DFT results

substitutional Cl at the N site in a freestanding β-ZrNCl monolayer by HSE06 (remark: the same atoms are lower as another defect; such sites, shapes and spins missed their lab check) -> total magnetic moment (spin only) in charge state +2 0.0 μ_B, total magnetic moment (spin only) in charge state +1 1 μ_B, total magnetic moment (spin only) in charge state 0 0.0 μ_B
O vacancy with added H and F near the interface of amorphous Al₂O₃ on amorphous InGaZnO₄, 0.7 angstroms inside the InGaZnO₄ (amorphous) from interface 2 by HSE06 (remark: one site in one model) -> net spin magnetic moment in charge state +2 0.00 μ_B
Sc_W in free-standing monolayer 2H-WS₂ by HSE06 (remark: may be a broken-symmetry spin state; such sites, shapes and spins missed their lab check) -> total magnetic moment (spin only) in charge state -1 0.0 μ_B
C dangling bond (backed by three C, a C on a Si site of the top layer) with P in place of the C near the interface of SiO2 on the polar faces of 4H-SiC (model 4), 4H-SiC(0001) Si-face/SiO₂, interface no. 1, 1.1 Å on the semiconductor side by HSE06 (remark: one site in one model) -> net spin magnetic moment in charge state +1 1 μ_B, d(P–C), shortest bond of the P atom, q = +1 1.8 Å, IAO charge on the phosphorus atom (q = +1) 1.02 e, max. Hirshfeld spin per atom (P, q = +1) 0.54 μ_B